Simulation summary

MgCd5Se2Te4 (P3m1), neutral Cd vacancy (site 5 of 5), 36-atom cell by DSH (remark: doubtful: the moment doesn't fit the electron count, so bands are partly filled on this k-mesh) → calculated widest gap near the Fermi level 1.424 eV, calculated gap between filled and empty levels 0.000 eV, net spin moment of the cell 1 μB, largest spin moment on one atom 0.206 μB